Computed values

Task: estimate the RPBE ΔSCF on r²SCAN+rVV10 geometries result for a surface W atom (bonded to 10 W, and to C and Ru of the adsorbate; 0.1 Å above the adsorbate-free surface's top heavy atom) beside reacted tricarbonyl(1,3-cyclohexadiene)ruthenium (split into C8H8O2Ru (on W) and CO (on W)) on bare W(110) (coverage 0.88 per nm²) (remark: its lab check passed, but had no case like this; other products may be lower).
Answer: W 4f7/2 core-electron binding energy (CEBE) from E$_{F}$ on a scale anchored to one measured line 31.38 eV and W 4f7/2 chemical shift referenced to the substrate's own W 4f7/2 line -0.01 eV